[vdW-DF2] ZnGeCSe (R3m), (112̄0)-oriented surface, 3.5 Å film: calculated min. direct gap = 1.805 eV
[r2SCAN meta-GGA] ordered In₀.₅Al₀.₅P (Pmc2₁), (010)-oriented surface, 13.8 Å film: surface energy = 0.73 J/m²
[SCAN] wurtzite aluminum nitride, carbon at the nitrogen position, 5.56% C (remark: doubtful): calculated highest occupied to lowest unoccupied eigenvalue gap = 0.805 eV
[DFT (PBE)] ScAlO3 (R3c), (11-20) surface, 10.1 Å film: electron affinity χ = 2.64 eV
[r2SCAN meta-GGA] Al₄GeO₈ (C2/m), (001)-oriented surface, 7.6 Å film: ionization potential = 6.87 eV
[DFT-LDA] BeGeAs2 (R3m), (11-20) surface, 7.6 Å film: electron affinity χ = 4.97 eV
[DFT (PBE)] Ge₂Si (P3m1), neutral germanium vacancy (site 8 of 8), 36-atom cell: mean outward relaxation of the nearest neighbours around the defect = -0.431 angstrom, maximum displacement of a host atom from its unrelaxed position = 0.434 angstrom
[optB88-vdW] ThCr2Si2-type BaZn₂P₂ (remark: doubtful): density of electronic states g(E) within roughly 0.2 eV on either side of the Fermi level = 0.038 states/eV per atom
[revTPSS] MoSeTe (P3̄m1) (remark: doubtful: it includes the strain energy of another functional's geometry): E_form = -0.48 eV per atom
[DFT (PBEsol)] rock-salt barium selenide, (001)-oriented surface, 6.6 Å film: electron affinity χ = 2.22 eV [expt.: BaSe (cubic, Fm-3m): electron affinity = 0.95 eV (298 K)]
[DFT (PBEsol)] Na₂Ti₂Sb₂O (I4/mmm), magnesium at the sodium position, 1 in 10: density of electronic states g(E) within roughly 0.4 eV on either side of the Fermi level = 0.497 states/eV per atom
[PBE+D3] lanthanum orthoantimonate (Pbcn), (010)-oriented surface, 12.9 Å film: surface energy = 1.19 J/m²